Simulation summary

Q: What does DFT (r2SCAN) give for GaAs (F-43m) with Y on 6.25% of the Ga sites (1.4×10²¹ cm⁻³) (periodic array of neutral dopants, at the undoped r2SCAN lattice, no spin-orbit coupling) (remark: the same calculation in HSE06 missed its lab check)?
A: The calculated change in the band gap on doping (between the host-like band edges) is 0.224 eV.